First-principles data

compound  symmetry  case  method  remark  result
Ti₃Cu₂In₃  P6̄2m  -  HISS  -  net magnetic moment μ 0.32 μB per atom
NbAlC(110)  P4/nmm  11.1 Å thick film  r2SCAN  -  mean NN distance 2.074 Å; extent of the slab's atomic coordinates along the surface normal 9.155 Å; minimum atomic pair distance r_min 2.010 Å
Zn₃Cd₅SeTe₇  Pmm2  -  TASK  -  strong-absorption edge at α = 10 × 10⁴ cm⁻¹ 3.201 eV; R(589 nm) 21.35 %; 589 nm refractive index 2.717
MgSc₃In(001)  Cmcm  7.0 Å thick film  PET-OMat-S (machine-learned potential)  -  surface formation energy 1.04 J/m^2
HfMoS₂TeSe  Imm2  -  MS1  -  density of states within about 0.4 eV of the Fermi energy 0.546 states/eV per atom
TiNbCo5Al  P4/mmm  neutral Nb vacancy, 32-atom cell, from the pure elements  SOGGA11  doubtful: it includes the strain energy of another functional's geometry  E_form 2.98 eV
Ta₄CoSi(101)  P4/mcc  5.8 Å thick film  HSE06  -  density of states within about 0.2 eV of the Fermi energy 0.480 states/eV per atom
K₃LiIrO₄  C2/c  -  HSE06  -  calculated max. energy gap near EF 2.254 eV; calculated occupied-unoccupied gap 2.254 eV; largest local magnetic moment (spin contribution) 1.448 μB
L12 CrPt₃  -  In_Cr, sublattice concentration 1/8  HSE06  -  density of states within about 0.4 eV of the Fermi energy 0.727 states/eV per atom; spin polarisation of the electronic states near the Fermi level 29.95 %; largest local magnetic moment (spin contribution) 3.482 μB
LiCaAs  Pnma  (001) surface, 11.8 Å film  PET-OMAD-S (machine-learned potential)  -  surface formation energy 0.81 J/m^2
Cd₅S₄Se(112̄0)  R3̄m  7.7 Å thick film  r2SCAN  -  CBM depth below vacuum 4.73 eV
Tl2Pt2O7  Fd-3m  In substituting for Tl, 1 in 8  r2SCAN  -  ΔE_sub -2.41 eV
SrCaB₄C₄  I422  -  HSE06  -  directional harmonic mean hole mass ⟨1/mh*⟩⁻¹ 0.483 m₀; Hill shear modulus 98.56 GPa; VRH Young's modulus 239.0 GPa; mixing energy relative to SrB₂C₂ and CaB₂C₂ in the I4/mcm structure 11.51 meV/atom; polycrystalline Poisson's ratio ν (Hill average) 0.213; longitudinal sound speed in the polycrystalline material 9.149 km s⁻¹
Rb₂CdPb  Cmcm  Bi_Pb, sublattice concentration 1/8  PET-OMat-S (machine-learned potential)  -  ΔE_sub -0.43 eV
CsKIn₂I₄  P2/m  neutral v_In (site 1 of 2), 32-atom supercell, elemental reference states  LDA  doubtful  E_form 0.82 eV
Cs₂PtF₄Cl₂(100)  I4/mmm  13.9 Å thick film  SevenNet-0 (machine-learned potential)  -  surface formation energy 0.14 J/m^2